Calculated properties

* a 3-atom Sb cluster on Rh(111), lowest flat-lying form: DFT-PBEsol shortest Sb-Sb bond length in the cluster 3.39 angstrom, d_min to surface Rh 2.54 angstrom, net Bader charge of the cluster 1.27 e, m_s of the cluster (Hirshfeld, net) 0.0 Bohr magnetons, binding energy of the cluster to the surface, relative to the free cluster in the same frozen geometry (positive if bound) 12.40 eV